H9Ni2Zr4 (No. 2)
functional: r2SCAN
optical absorption per unit volume of a small spherical particle in water between 400 and 700 nm: 17 μm²/μm³
optical absorption per unit volume of a small spherical particle in water between 700 and 1350 nm: 6.1 μm²/μm³

Ga12Mg6Sn (No. 148)
functional: r2SCAN
optical absorption per unit volume of a small spherical particle in water between 400 and 700 nm: 7.1 μm²/μm³
optical absorption per unit volume of a small spherical particle in water between 700 and 1350 nm: 1.8 μm²/μm³

AgGa3Zr3 (No. 12)
functional: r2SCAN
optical absorption per unit volume of a small spherical particle in water between 400 and 700 nm: 16 μm²/μm³
optical absorption per unit volume of a small spherical particle in water between 700 and 1350 nm: 6.0 μm²/μm³

Sr2Rh2Ga3 (C2/m)
functional: r2SCAN
optical absorption per unit volume of a small spherical particle in water between 400 and 700 nm: 20 μm²/μm³
optical absorption per unit volume of a small spherical particle in water between 700 and 1350 nm: 7.6 μm²/μm³

LaS2Sc (No. 166)
functional: r2SCAN
optical absorption per unit volume of a small spherical particle in water between 400 and 700 nm: 48 μm²/μm³
optical absorption per unit volume of a small spherical particle in water between 700 and 1350 nm: 6.3 μm²/μm³

Ba3Ga2Sn2 (No. 71)
functional: r2SCAN
optical absorption per unit volume of a small spherical particle in water between 400 and 700 nm: 14 μm²/μm³
optical absorption per unit volume of a small spherical particle in water between 700 and 1350 nm: 4.4 μm²/μm³

CaMnP2V (No. 119)
functional: r2SCAN
optical absorption per unit volume of a small spherical particle in water between 400 and 700 nm: 15 μm²/μm³
optical absorption per unit volume of a small spherical particle in water between 700 and 1350 nm: 6.0 μm²/μm³

Ag4BaIn (No. 216)
functional: r2SCAN
optical absorption per unit volume of a small spherical particle in water between 400 and 700 nm: 22 μm²/μm³
optical absorption per unit volume of a small spherical particle in water between 700 and 1350 nm: 5.4 μm²/μm³

AlLaPd4 (No. 65)
functional: r2SCAN
optical absorption per unit volume of a small spherical particle in water between 400 and 700 nm: 19 μm²/μm³
optical absorption per unit volume of a small spherical particle in water between 700 and 1350 nm: 5.1 μm²/μm³

Ag5Al2La (No. 71)
functional: r2SCAN
optical absorption per unit volume of a small spherical particle in water between 400 and 700 nm: 31 μm²/μm³
optical absorption per unit volume of a small spherical particle in water between 700 and 1350 nm: 3.6 μm²/μm³

Mg3Rh4Zn (No. 166)
functional: r2SCAN
optical absorption per unit volume of a small spherical particle in water between 400 and 700 nm: 24 μm²/μm³
optical absorption per unit volume of a small spherical particle in water between 700 and 1350 nm: 5.2 μm²/μm³

SrPd3O6 (Cmmm)
functional: r2SCAN
optical absorption per unit volume of a small spherical particle in water between 400 and 700 nm: 15 μm²/μm³
optical absorption per unit volume of a small spherical particle in water between 700 and 1350 nm: 3.3 μm²/μm³

BaBi5 (No. 65)
functional: r2SCAN+rVV10
optical absorption per unit volume of a small spherical particle in water between 400 and 700 nm: 12 μm²/μm³
optical absorption per unit volume of a small spherical particle in water between 700 and 1350 nm: 3.5 μm²/μm³

Mg2Ge (P4/nmm)
functional: r2SCAN
optical absorption per unit volume of a small spherical particle in water between 400 and 700 nm: 7.4 μm²/μm³
optical absorption per unit volume of a small spherical particle in water between 700 and 1350 nm: 3.8 μm²/μm³

NiPdZnGa (P4mm)
functional: r2SCAN
optical absorption per unit volume of a small spherical particle in water between 400 and 700 nm: 26 μm²/μm³
optical absorption per unit volume of a small spherical particle in water between 700 and 1350 nm: 6.2 μm²/μm³

Ag2Ba3Sn9 (No. 71)
functional: r2SCAN
optical absorption per unit volume of a small spherical particle in water between 400 and 700 nm: 14 μm²/μm³
optical absorption per unit volume of a small spherical particle in water between 700 and 1350 nm: 3.8 μm²/μm³

HfRu2Zn (No. 123)
functional: r2SCAN
optical absorption per unit volume of a small spherical particle in water between 400 and 700 nm: 13 μm²/μm³
optical absorption per unit volume of a small spherical particle in water between 700 and 1350 nm: 7.1 μm²/μm³

Zr2CuZn (P4/mmm)
functional: r2SCAN
optical absorption per unit volume of a small spherical particle in water between 400 and 700 nm: 17 μm²/μm³
optical absorption per unit volume of a small spherical particle in water between 700 and 1350 nm: 5.0 μm²/μm³

AuIn2PdSr (No. 129)
functional: r2SCAN
optical absorption per unit volume of a small spherical particle in water between 400 and 700 nm: 29 μm²/μm³
optical absorption per unit volume of a small spherical particle in water between 700 and 1350 nm: 4.3 μm²/μm³

BaCuZn (No. 12)
functional: r2SCAN
optical absorption per unit volume of a small spherical particle in water between 400 and 700 nm: 27 μm²/μm³
optical absorption per unit volume of a small spherical particle in water between 700 and 1350 nm: 5.4 μm²/μm³

LaPdGa5 (P4/mmm)
functional: r2SCAN
optical absorption per unit volume of a small spherical particle in water between 400 and 700 nm: 14 μm²/μm³
optical absorption per unit volume of a small spherical particle in water between 700 and 1350 nm: 4.2 μm²/μm³

Ag3Pd4Pt (No. 12)
functional: r2SCAN
optical absorption per unit volume of a small spherical particle in water between 400 and 700 nm: 20 μm²/μm³
optical absorption per unit volume of a small spherical particle in water between 700 and 1350 nm: 4.4 μm²/μm³

AuP2Y (No. 129)
functional: r2SCAN
optical absorption per unit volume of a small spherical particle in water between 400 and 700 nm: 17 μm²/μm³
optical absorption per unit volume of a small spherical particle in water between 700 and 1350 nm: 6.2 μm²/μm³

GeNbZr (No. 129)
functional: r2SCAN
optical absorption per unit volume of a small spherical particle in water between 400 and 700 nm: 12 μm²/μm³
optical absorption per unit volume of a small spherical particle in water between 700 and 1350 nm: 5.2 μm²/μm³